First-principles data

Task: estimate the BLYP+U result for tetragonal C4FeHgN4S4 in I-4, No. 82.
Answer: largest single-site spin moment (m_max) 3.675 Bohr magnetons

Task: estimate the WC result for tetragonal N7Ti5Zr2 in I4/mmm, No. 139.
Answer: electronic density of states near the Fermi level (within about 0.4 eV) 0.408 states/eV per atom

Task: estimate the DFT (r2SCAN) result for ErCo2Ge2 in I4/mmm.
Answer: electronic density of states near the Fermi level (within about 0.2 eV) 1.450 states/eV per atom, spin polarization near EF -71.73 % and largest single-site spin moment (m_max) 2.602 Bohr magnetons

Task: estimate the DFT-PBEsol result for monoclinic Co4Cu2Ni in C2/m, No. 12.
Answer: net magnetization 1.0 μB/atom

Task: estimate the DFT-PBEsol result for orthorhombic CoFe3Ni3Pt in Pmm2, No. 25.
Answer: mean atomic volume 11 Å^3/atom

Q: What does hybrid DFT (HSE06) give for a neutral Pb-site vacancy (V_Pb) (site 2 of 3) in triclinic MgPb3S3Se in P1, No. 1 (pure-element reservoirs, 32-atom supercell) (remark: doubtful: it includes the strain energy of another functional's geometry)?
A: The defect formation enthalpy ΔHf is 2.7 eV.

Task: estimate the hybrid DFT (HSE06) result for tetragonal Mn4Nb5W in P4/mmm, No. 123 (remark: doubtful: it includes the strain energy of another functional's geometry).
Answer: E_form 0.5 eV atom⁻¹

Task: estimate the DFT-PBEsol result for trigonal ordered Sn0.5Ge0.25Si0.25 in P-3m1, No. 164.
Answer: elastic constant C33 115.7 GPa, elastic constant C44 23.21 GPa, Poisson's ratio νH in the Hill approximation 0.316, HV (empirical estimate) 3.311 GPa, polycrystalline longitudinal sound velocity 4.004 km s⁻¹ and S-wave velocity of the polycrystalline material 2.076 km s⁻¹

Q: What does DFT-PBEsol give for cubic N8UW3 in Pm-3m, No. 221?
A: The E_form is -0.2 eV atom⁻¹.

Q: What does r2SCAN+SOC give for neutral antisite Sc on the Pt sublattice (Sc_Pt) in tetragonal Pt2ScZn in I4/mmm, No. 139 (32-atom simulation cell)?
A: The electronic density of states near the Fermi level (within about 0.4 eV) is 0.354 states/eV per atom.

Q: What does DFT (r2SCAN) give for rhombohedral In4MgMnSe8 in R3m, No. 160?
A: The calculated electronic band gap is 0.0 eV.

Q: What does DFT (r2SCAN) give for rhombohedral FeMn2O6Ta in R3, No. 146?
A: The a is 5.223 Å and the unit-cell parameter c is 14.01 Å.